Simulation summary

1. Cd₂Cu₂Ba₂O₅ [C2/m, #12]: SevenNet-0 (machine-learned potential) atomic volume 16.0 A^3/atom